Within B3LYP, ScInSi<sub>2</sub>O<sub>7</sub> in C2, no. 5 is found to have a calculated band gap of 5.76 eV.
Within PBEsol, the (1 0 0) face of Ba-Zn-In-Sn compound BaZn<sub>2</sub>InSn in P4/nmm, no. 129 (slab thickness = 4.6 Å) is found to have a DOS near E<sub>F</sub> (about ±0.2 eV) of 0.517 states/eV per atom.
Neutral C<sub>i</sub> in magnesium yttrium tin nitride Mg<sub>2</sub>YSnN in P4/mmm, no. 123 (30-site supercell) was studied in r2SCAN+D3(BJ)+SOC, where its DOS near E<sub>F</sub> (about ±0.4 eV) equals 0.094 states/eV per atom.
Within r²SCAN, an epsilon-Fe<sub>3</sub>Ge(10-11) slab (slab thickness = 15.1 Å) is found to have a DOS near E<sub>F</sub> (about ±0.2 eV) of 0.575 states/eV per atom, a spin polarization P close to the Fermi level of -29.25 % and a maximum site-projected spin moment of 2.956 μ_B.
The (11-20) surface of BaMgCu2 in R-3m (9.0 Å film) was studied in HSE12s, where its work function equals 2.84 eV.
Within PBEsol, Ga2Al2N3As in Cm (remark: doubtful: it relaxed to a cell whose proportions differ from the given one's by over 8%) is found to have a DOS near E<sub>F</sub> (about ±0.4 eV) of 0.062 states/eV per atom.
the Mg-Pt-Bi compound MgPt<sub>6</sub>Bi in P4/mmm, no. 123 was studied in r2SCAN+rVV10, where its DOS near E<sub>F</sub> (about ±0.4 eV) equals 0.495 states/eV per atom.
Within PBEsol, Si<sub>N</sub> in KNCO in R3m, no. 160 (1 of 16 replaced) is found to have a net spin magnetisation per cell of 1 μ_B and a maximum site-projected spin moment of 0.096 μ_B.